First-principles data

| Compound | Space group | Theory | Result |
|---|---|---|---|
| Ba2AgUO6 | No. 12 | r2SCAN | Neel temperature 37 K; mean field temperature 82 K; Curie Weiss temperature -84 K; magnon bandwidth 44 meV; fastest magnon speed 39 km/s |
| CsCdIBr2 | No. 11 | r²SCAN+rVV10 | energy of formation -1.33 eV/atom |
| Sc3Mg3Pt2Au | No. 189 | r2SCAN | elastic constant (C11) 108 GPa; elastic constant (C12) 98.3 GPa; elastic constant (C13) 89.7 GPa; elastic constant (C33) 107 GPa; elastic constant (C44) 34.4 GPa |
| Cs2NaFe(CN)6 | No. 14 | r2SCAN | other spins edge below the valence band top 0.60 eV; other spins edge above the conduction band bottom 3.22 eV |